DFT results

According to at 10600 nm, r2SCAN carried to HSE06's gap by Miller's rule, tetragonal BeHgTe2 [I-42d] (wavelength: 10600) has a maximum phase-matched effective nonlinear coefficient at 10600 nm of 71.20 pm/V, a nonlinear optical figure of merit d²/n³ for phase matching at 10600 nm of 203.29 pm²/V², a powder SHG coefficient at 10600 nm of 60.21 pm/V and a largest second-harmonic d coefficient for all-parallel polarisations at a fundamental wavelength of 10600 nm of 82.27 pm/V.